At the DFT (r2SCAN) level, an O atom (bonded to 2 In and 1 Ga; 2.83 Å from the defect) at an O vacancy holding two H (charge 0; as two H on metals; the missing O was bonded to 1 In, 1 Ga and 1 Zn; nearest metals Ga at 1.8 Å, Zn at 2.2 Å, In at 2.3 Å, Zn at 2.8 Å and Ga at 3.6 Å) in amorphous InGaZnO4 (remark: not checked against measurements; a learned potential made the glass; includes a lasting rearrangement of the glass; with the core hole its sign may differ) shows an O 1s BE shift (initial state only) vs. mean O BE of the defect-free film of 0.41 eV and an initial-state O 1s core-level binding energy shift relative to the same atom in the defect-free structure of -0.02 eV.